Calculations on beryllium titanate (space group R3c) (temperature: 600) with r2SCAN yield a lattice contribution to the thermal conductivity at 600 K, maximized over direction (Boltzmann equation, r2SCAN functional) of 4.08 W/mK, a 600 K lattice thermal conductivity (LTC) in the lowest-κ direction from r2SCAN Boltzmann transport calculations of 3.80 W/mK, a κ$_{L}$,max/κ$_{L}$,min at 600 K (r2SCAN, BTE) of 1.07, a directionally averaged lattice thermal conductivity κ$_{l}$ at 600 K for a monoisotopic composition (Peierls–Boltzmann equation, r2SCAN) of 3.99 W/mK, an average frequency-normalised phonon linewidth at 600 K (Boltzmann transport, r2SCAN) of 7.9 % and a proportion of κ$_{L}$ due to wave-like phonon tunnelling at 600 K (Boltzmann equation, r2SCAN) of 34 %.
With PBEsol with the coupling to phonons, we obtain for Au$_{2}$CaNaP$_{2}$ (space group P$\bar{3}$m1) an electronic specific heat coefficient γ of 3.01 mJ/(mol K²).
With r2SCAN, we obtain for Sr3W2O9 (space group C2/c) a volume per atom of 12.9 Å³ per atom.
With r2SCAN with spin-orbit coupling, we obtain for PaBiO$_{4}$ (space group I4$_{1}$/amd) a VB-edge spin splitting Δ$_{v}$ from r2SCAN of 0.000 meV, a Rashba parameter at the VBM (r2SCAN) of 0.00 eV Å, a CB-edge spin splitting Δ$_{c}$ from r2SCAN of 0.000 meV, a Rashba parameter at the conduction band minimum (r2SCAN) of 0.00 eV Å and a r2SCAN VBM valley splitting of 0.000 meV.
With r2SCAN, we obtain for Nb$_{3}$KS$_{6}$ (space group P6$_{3}$22) (wavelength: 555, thickness: 200) a colour coordinate a* of 0.00, a b* of -10, a chroma of 10, a solar absorption efficiency of a flat surface of 73 %, a light transmittance τ$_{v}$ of a layer of thickness 200 nm under daylight illumination of 20 % and a hyperbolic bandwidth of 0.58 eV.
With r2SCAN, we obtain for In$_{2}$PdMg$_{2}$ (space group P4mm) a ρ of 6.23 g cm⁻³, a formation energy with respect to competing phases of 49 meV/atom, a crystal binding energy relative to isolated atoms of 2.81 eV atom⁻¹ and a DOS(E$_{F}$) of 0.36 per eV per atom.
With r2SCAN, we obtain for MgB$_{8}$O$_{6}$ (space group C2/m) a ρ of 2.67 g cm⁻³, a formation energy with respect to competing phases of 241 meV/atom and a crystal binding energy relative to isolated atoms of 6.22 eV atom⁻¹.
With r2SCAN, harmonic, we obtain for Pb$_{2}$K$_{2}$S$_{3}$ (space group I2$_{1}$3) a r2SCAN wavenumber of the lowest Γ-point optical phonon (negative when imaginary) of 35 cm-1, a r2SCAN frequency of the highest-lying Γ phonon before the LO-TO correction of 292 cm-1, a DFT (r2SCAN) frequency of the lowest-lying period-doubling lattice mode (imaginary taken as negative) of 15 cm-1, a largest-magnitude imaginary frequency in the r2SCAN phonon spectrum (shown as negative, 0 if none) of 0 cm-1, a max. phonon freq. (r2SCAN) of 316 cm-1 and a mean vibrational frequency from the r²SCAN functional of 127 cm-1.
Calculations on ThPbTe (space group P4/nmm) with PBEsol yield a phonon contribution to the resistivity at T = 300 K along the best-conducting axis of 8.12 micro-ohm cm, a ratio of the largest to the smallest principal resistivity of 22.64, a Ziman resistivity ρ$_{e}$-ph at T = 77 K of 2.47 micro-ohm cm, a temperature coefficient of resistivity (TCR) due to electron-phonon scattering at 300 K of 0.34 % per K, a τ$_{Drude}$(300 K) of 22.1 fs and a plasma frequency (PBEsol) of 4.31 eV.
Calculations on Al$_{2}$Ru (space group Fddd) with r2SCAN+rVV10 yield a ρ of 6.28 g cm⁻³, a formation energy with respect to competing phases of -84 meV/atom and a crystal binding energy relative to isolated atoms of 5.48 eV atom⁻¹. In experiments on Al2Ru (Fddd), the density is 6.206 g/cm³ (X-ray).
Calculations on RaTeI (space group Pma2) with r2SCAN+rVV10 yield a ρ of 6.36 g cm⁻³ and a crystal binding energy relative to isolated atoms of 3.59 eV atom⁻¹.
With r2SCAN, we obtain for MgCs$_{3}$Br$_{5}$ (space group I4/mcm) a ρ of 3.76 g cm⁻³, a formation energy with respect to competing phases of -4 meV/atom and a crystal binding energy relative to isolated atoms of 3.12 eV atom⁻¹.